When Ta on Ti's site in rutile TiO2 [P42/mnm] (charge 0, spin 1/2, about C2v symmetry, nucleus: Ti with 6 O at 1.93 to 2.00 Å, 3.56 Å from the atom with the most spin, mean of 2 alike) is calculated with r²SCAN on HSE06 geometries (remark: hardly checked against measurements for such a metal; the defect's images may have set the spin's place; the orbital term is left out, and may be large; in a test radical the isotropic part was over 25% off the all-electron value), the ⁴⁷Ti anisotropic hyperfine coupling b (A∥ = a + 2b) is -0.39 MHz.
We ran DD-PBE0 on HSE06 geometries on Ti on Hf's site next to Y on Zr's site in HfZrO4 [Pc] (polar orthorhombic phase, Hf and Zr in alternate (001) planes, charge 0, spin 1/2, about C1 symmetry, nucleus: Ti with 7 O at 1.93 to 2.29 Å, part of the defect, 2.03 Å from the atom with the most spin) (remark: transition-metal guests' couplings missed their lab check; a lower, rearranged state exists; the orbital term is left out, and may be large) and found that its ⁴⁷Ti anisotropic hyperfine coupling b (A∥ = a + 2b) is -0.28 MHz.
We ran DD-PBE0 on HSE06 geometries on a Ti dopant on a Mg site in B1 MgO (charge +1, spin 1/2, about D4h symmetry, nucleus: Ti with 6 O at 2.01 to 2.09 Å, part of the defect and with the most spin) (remark: transition-metal guests' couplings missed their lab check; the orbital term is left out, and may be large) and found that its ⁴⁷Ti anisotropic hyperfine coupling b (A∥ = a + 2b) is 18.0 MHz.